Simulation summary

r2SCAN gives orthorhombic Nd3ON2 (Immm) a formation energy from the elements of -2.14 eV/atom.
r2SCAN gives the cubic tungsten iron germanide WFeGe(110) surface (F-43m) (non-spin-polarized) a vacuum work function of 4.62 eV.